Calculations on one impact of a neutral 25 eV Ar atom on hydroxylated monoclinic HfO2(-111), with 2.3 terminal OH and 2.3 bridging OH per nm², after adding 3.1 HF per nm² (normal incidence at 0 K, aimed 0.1 Å off the highest Hf, the path missing an F 0.3 Å above the top by 0.69 Å and an Hf 1.6 Å below the top by 0.10 Å, z measured downward from the host's highest atom, negative above it) with r²SCAN molecular dynamics (remark: the total energy wasn't well conserved; one trajectory, not a mean) yield a projectile's kinetic energy 1.2 fs into the simulation of 25.02 eV, a projectile's kinetic energy 7.1 fs into the simulation of 24.88 eV, a projectile's kinetic energy 13 fs into the simulation of 23.35 eV, a projectile's kinetic energy 20.4 fs into the simulation of 13.89 eV, a projectile's kinetic energy 29.8 fs into the simulation of 7.59 eV and a projectile's kinetic energy 42 fs into the simulation of 4.56 eV.